Compound & Symmetry & Case & Theory & Remark & Energy of substitution [eV] \\
\hline
In4N3As & No. 25 & Si replacing In (next to 2 N), site fraction 1/16 & HSE06 & doubtful: it includes the strain energy of another functional's geometry & -0.73 \\
Mg4Ag3In & No. 123 & Cd replacing In, site fraction 1/4 & PET-OMAD-S (machine-learned potential) & - & -0.10 \\
TiNbCo4Al2 & No. 115 & Zr replacing Nb, site fraction 1/4 & SG4 & - & -0.35 \\
CaYSe2 & R-3m & P substituting for Se, 1 in 14 & PBEsol & - & 0.38 \\